{"formula": "Ti3Zn2O", "sg": "P4132", "xc": "r2SCAN meta-GGA", "remark": "the magnetic order is undecided", "total magnetic moment per atom [μ_B/atom]": 0.3}
{"formula": "LaMgNi2Ge2", "sg": "P-3m1, no. 164", "xc": "r2SCAN meta-GGA", "total magnetic moment per atom [μ_B/atom]": 0.0}
{"formula": "CaCu2V2O8", "sg": "P21/c, no. 14", "xc": "r²SCAN+U", "remark": "the magnetic order is undecided", "total magnetic moment per atom [μ_B/atom]": 0.0}
{"formula": "Sr4CaSi3", "sg": "I4/mcm, no. 140", "xc": "r2SCAN meta-GGA", "total magnetic moment per atom [μ_B/atom]": 0.0}
{"formula": "Ti2Si3", "sg": "Fmmm", "xc": "r2SCAN meta-GGA", "total magnetic moment per atom [μ_B/atom]": 0.0}
{"formula": "BaRhIn3Sn", "sg": "Pmma, no. 51", "xc": "r2SCAN meta-GGA", "total magnetic moment per atom [μ_B/atom]": 0.0}
{"formula": "Co5Al3", "sg": "P4/mmm, no. 123", "xc": "r2SCAN meta-GGA", "total magnetic moment per atom [μ_B/atom]": 0.7}
{"formula": "Ga2BiAs", "sg": "I-42d, no. 122", "xc": "r2SCAN meta-GGA", "total magnetic moment per atom [μ_B/atom]": 0.0}